DFT results

Formula	Space group	Functional	Result
FeV₂	No. 164	r2SCAN-L	electronic density of states near the Fermi level (within about 0.2 eV) 0.523 states/eV per atom
AlInB₂N₄	No. 156	TASK	electron effective mass 0.51 m₀